First-principles data

hafnium ditelluride (HfTe2) [P-3m1, #164] by optB86b-vdW → volume 29.8 Å³/atom
Sc3Si5 [P-62m, #189] by DFT-r2SCAN → volume 16.7 Å³/atom